optB86b-vdW run on SrCaIr2Fe2Ge4 (space group C222) (remark: doubtful: it includes the strain energy of another functional's geometry) finished: energy of formation = -0.47 eV/atom
r²SCAN+D3(BJ) run on ordered AlP0.25As0.75 (space group Pm) (remark: doubtful: it includes the strain energy of another functional's geometry) finished: energy of formation = -0.63 eV/atom
MS0 run on PbAg2Se2 (space group I4/mmm) finished: energy of formation = -0.14 eV/atom
SCAN+rVV10 run on ordered Sr0.75Ca0.25S (space group Cmmm) finished: energy of formation = -2.51 eV/atom
rVV10 run on Ir2Ag3 (space group R-3m) (remark: doubtful: it includes the strain energy of another functional's geometry) finished: energy of formation = 0.29 eV/atom
DFT (PBEsol) run on LiO8 (space group P-1) (remark: doubtful: it includes the strain energy of another functional's geometry) finished: energy of formation = -0.34 eV/atom
r2SCAN meta-GGA run on Co2SnPb3 (space group Fmm2) finished: energy of formation = 0.34 eV/atom
r2SCAN meta-GGA run on Cd3Zn4Se7 (space group R3) finished: energy of formation = -0.80 eV/atom
MACE-MPA-0 (machine-learned potential) run on CuTaO3 (space group C2/m) finished: energy of formation = -2.24 eV/atom
r2SCAN meta-GGA run on CsAlF4 (cesium tetrafluoroaluminate) (space group P4/mmm) finished: energy of formation = -3.65 eV/atom
r²SCAN+SOC run on Au2ZnAsS4 (space group I-42m) (remark: doubtful: it includes the strain energy of another functional's geometry) finished: energy of formation = -0.10 eV/atom
PET-MAD-S 1.6 (machine-learned potential) run on ordered Sn0.25Ge1.75Pb (space group P3m1) finished: energy of formation = 0.22 eV/atom
MACE-MPA-0 (machine-learned potential) run on W4Ru (space group I4/mmm) finished: energy of formation = 0.14 eV/atom
r2SCAN meta-GGA run on In6As2PSb3 (space group C2/m) finished: energy of formation = -0.08 eV/atom
r2SCAN meta-GGA run on NiB2 (space group Pmmn) finished: energy of formation = 0.03 eV/atom
optB88-vdW run on BaAl2SnO6 (space group P-3m1) (remark: doubtful: it includes the strain energy of another functional's geometry) finished: energy of formation = -2.51 eV/atom